First-principles data

[optB88-vdW//rev-vdW-DF2] reaction AlCpI2* → AlCpI* + I* on Al-terminated θ-CuAl2(001) (remark: the same calculation in rev-vdW-DF2 missed its lab check; an adsorbate has partly split; the top lies below the separated reactants or products): activation barrier relative to the adsorbed reactant = 0.19 eV
[optB88-vdW//rev-vdW-DF2] reaction NbCp(CO)2* → NbCp(CO)* + CO* on Si-terminated NbSi2(10-12) (remark: the same calculation in rev-vdW-DF2 missed its lab check; the surface itself rearranges): activation barrier relative to the adsorbed reactant = 0.43 eV